DFT results

1. MgHf3N in No. 221: WC D(E) averaged from about 0.2 eV below to about 0.2 eV above EF 0.558 states/eV per atom, arithmetic mean of the Voigt and Reuss shear moduli 70.50 GPa, VRH Young's modulus 182.5 GPa, single-crystal elastic constant C11 250.1 GPa, single-crystal elastic constant C12 96.58 GPa, single-crystal elastic constant C44 66.59 GPa
2. Nb3Mo5 in No. 44: DFT (PBEsol) D(E) averaged from about 0.2 eV below to about 0.2 eV above EF 0.510 states/eV per atom, arithmetic mean of the Voigt and Reuss shear moduli 103.1 GPa, VRH Young's modulus 271.1 GPa, isotropic Poisson ratio (VRH) 0.314, aggregate compressional wave velocity VP 6.231 km s⁻¹, speed of sound (shear waves, polycrystal) 3.243 km s⁻¹
3. TbMnSb2 in No. 129: DFT (r2SCAN) (remark: doubtful: the cell isn't fully relaxed) D(E) averaged from about 0.2 eV below to about 0.2 eV above EF 1.177 states/eV per atom, spin polarization P close to the Fermi level -50.35 %, highest spin magnetic moment among all atomic sites 5.971 μ_B
4. Fe2Co in P-3m1: TM D(E) averaged from about 0.2 eV below to about 0.2 eV above EF 0.515 states/eV per atom, ⟨vF⟩ 4.878 10⁵ m/s, spin polarization P close to the Fermi level -38.34 %, highest spin magnetic moment among all atomic sites 2.532 μ_B
5. Ge7C in P-43m, +0.8% biaxial strain in the (111) plane: DFT (r2SCAN) D(E) averaged from about 0.2 eV below to about 0.2 eV above EF 0.071 states/eV per atom, elastic strain energy 1.440 meV/atom, ⟨σ∥⟩ (tension positive) 1.544 GPa
6. MgCo2BiO6 in No. 146, at 16 GPa: DFT (r2SCAN) D(E) averaged from about 0.2 eV below to about 0.2 eV above EF 0.346 states/eV per atom
7. NbCu7 in No. 225, on the lattice of CrCu7: DFT (PBEsol) D(E) averaged from about 0.2 eV below to about 0.2 eV above EF 0.968 states/eV per atom
8. 1T-vanadium(IV) sulfide in No. 164, -1.5% biaxial strain in the (10-10) plane, other dimensions held: rev-vdW-DF2 D(E) averaged from about 0.2 eV below to about 0.2 eV above EF 0.697 states/eV per atom, ⟨vF⟩ 3.333 10⁵ m/s, elastic strain energy 3.626 meV/atom, ⟨σ∥⟩ (tension positive) -2.245 GPa
9. WAg7 in No. 139: DFT (r2SCAN) D(E) averaged from about 0.2 eV below to about 0.2 eV above EF 0.517 states/eV per atom
10. Zr2AuGa3 in No. 166, +1.2% biaxial strain in the (11-20) plane: DFT (r2SCAN) D(E) averaged from about 0.2 eV below to about 0.2 eV above EF 0.497 states/eV per atom, elastic strain energy 3.966 meV/atom, ⟨σ∥⟩ (tension positive) 3.041 GPa
11. Cd3SnS3Te in No. 38: DFT (r2SCAN) D(E) averaged from about 0.2 eV below to about 0.2 eV above EF 0.111 states/eV per atom
12. Nb3MoRu2 in P4/mmm, +1.5% uniaxial strain along [001]: revTPSS (remark: doubtful: the k-mesh, or the interpolation on it, may be too coarse) D(E) averaged from about 0.2 eV below to about 0.2 eV above EF 0.786 states/eV per atom